Calculated properties

According to r2SCAN, rhombohedral MnRu2Li [R-3m, #166] has a D(E) averaged from about 0.4 eV below to about 0.4 eV above E_F of 0.952 states/eV per atom and a maximum site-projected spin moment of 2.344 μB. At the r2SCAN level, cubic strontium nickel tungstate shows a net spin moment of 0.2 Bohr magnetons per atom.